Calculated properties

r2SCAN+rVV10 gives C₁₃H₂₂B₂N₂Zn (P1̄, triclinic) a mean Bader basin volume (N) of 13.8 Å³, a mean Bader basin volume (H) of 7.7 Å³, a mean Bader basin volume (Zn) of 11.2 Å³, a mean Bader basin volume (B) of 3.8 Å³ and a mean Bader basin volume (C) of 9.9 Å³.

r2SCAN meta-GGA gives La₃NiGa₂ (Pnma, orthorhombic) a resistivity times mean free path along worst axis of 64.4 ×10⁻¹⁶ Ω m².